Crystal; Symmetry; Theory; Result
Sc10MgZr5Ru10Ag9; I4; r2SCAN; K0 129 GPa
Na23Ag(CN2)12; Cm, #8; DD-r2SCANH with spin-orbit coupling; calculated energy gap 5.9 eV
MnTiO4; P4/m, #83; r2SCAN+U; "shear elastic modulus 48 GPa; E-modulus 129 GPa"
Ge2As2S6ClF(010) slab; Cm, #8; HSE06, as a correction to r2SCAN+rVV10; "HSE06 ionization potential of the most stable surface 6.25 eV; electron affinity χ calculated with HSE06 3.33 eV"